Ba$_{2}$AgZn$_{3}$Bi$_{4}$ in P$\bar{4}$m2; r²SCAN+rVV10; resistivity × MFP, worst axis: 346 ×10⁻¹⁶ Ω m²
Ni$_{9}$RuGa$_{2}$ in P4/mmm; DFT-r2SCAN; resistivity × MFP, worst axis: 12.4 ×10⁻¹⁶ Ω m²; spin polarization P of the electric current: 57 %
VMnRuAl in P4mm; DFT-r2SCAN; resistivity × MFP, worst axis: 47.0 ×10⁻¹⁶ Ω m²; spin polarization P of the electric current: 41 %
LaRh2Ga2 in I4/mmm; DFT-r2SCAN; resistivity × MFP, worst axis: 23.4 ×10⁻¹⁶ Ω m²
La2Pd3Si in Fmmm; DFT-r2SCAN; resistivity × MFP, worst axis: 38.2 ×10⁻¹⁶ Ω m²
Mg$_{2}$Zr in Cmcm; DFT-r2SCAN; resistivity × MFP, worst axis: 19.7 ×10⁻¹⁶ Ω m²
HfMoAl$_{6}$ in P4/mmm; DFT-r2SCAN; resistivity × MFP, worst axis: 36.5 ×10⁻¹⁶ Ω m²
La$_{2}$Ni$_{3}$IrSi$_{4}$ in P$\bar{4}$m2; DFT-r2SCAN; resistivity × MFP, worst axis: 39.8 ×10⁻¹⁶ Ω m²
Ca$_{4}$Ag$_{2}$AuZn in R$\bar{3}$m; DFT-r2SCAN; resistivity × MFP, worst axis: 12.1 ×10⁻¹⁶ Ω m²
Sr$_{2}$In$_{2}$Ge$_{3}$ in C2/m; DFT-r2SCAN; resistivity × MFP, worst axis: 85.0 ×10⁻¹⁶ Ω m²
YTa$_{2}$Ru$_{2}$ in I4/mmm; DFT-r2SCAN; resistivity × MFP, worst axis: 17.1 ×10⁻¹⁶ Ω m²
Zr$_{2}$Ni$_{9}$Sn in P4/mmm; DFT-r2SCAN; resistivity × MFP, worst axis: 214 ×10⁻¹⁶ Ω m²
Rb3Y2HfS6 in C2/m; r²SCAN+rVV10; resistivity × MFP, worst axis: 87.5 ×10⁻¹⁶ Ω m²
Y6Ge2As3Te in C2/m; r²SCAN+rVV10; resistivity × MFP, worst axis: 60.4 ×10⁻¹⁶ Ω m²
Ca$_{2}$Ni$_{3}$Sn$_{5}$ in Cmc2$_{1}$; DFT-r2SCAN; resistivity × MFP, worst axis: 81.6 ×10⁻¹⁶ Ω m²
ThCr2Si2-type LaCo2Si2 in I4/mmm; DFT-r2SCAN; resistivity × MFP, worst axis: 18.3 ×10⁻¹⁶ Ω m²